Compound & Space group & Functional & Remark & Mixing energy relative to In$_{4}$ScAlN$_{6}$ and In$_{4}$ScAlAs$_{6}$ in the P3m1 structure [meV/atom] \\
\hline
In4ScAlAs5N & P3m1 & PBE+rVV10L & doubtful: it includes the strain energy of another functional's geometry & 101.1 \\